First-principles data

ScGe2InTe5 in P3m1 (+0.5% biaxial strain in the (0001) plane) was studied in rVV10, where its calculated band gap equals 0.00 eV.